DFT results

We ran transition-state theory on r²SCAN+rVV10 on the reaction Ge2H6(g) → Ge2H5* + H* (dissociative adsorption) at neighbouring atoms of two dimers in one row (bare Si and bare Si) on otherwise H-passivated Si(001)-2×1 surface (in-plane supercell area 2.36 nm²) (remark: this method missed its lab check on barriers; the saddle may be that of another motion) and found that its log10 r (r in s⁻¹ per free site), from the gas phase at 1 Torr and 400 °C is 3.6, its log10 r (r in s⁻¹ per free site), from the gas phase at 1 Torr and 600 °C is 3.1, its log10 r (r in s⁻¹ per free site), from the gas phase at 1 Torr and 800 °C is 2.9, its log10 r (r in s⁻¹ per free site), from the gas phase at 1 Torr and 1000 °C is 2.8, its base-10 logarithm of the rate constant (s⁻¹) at 400 °C, with the adsorbed state as the initial state is 11.5 and its base-10 logarithm of the rate constant (s⁻¹) at 600 °C, with the adsorbed state as the initial state is 11.5.

We ran ωB97M-V//ωB97X-D3(BJ) on gaseous Sn(O)Me2 (name: dimethyloxotin) (remark: not checked against measurements; spin-contaminated) and found that its vertical photodetachment energy of the anion is 2.09 eV.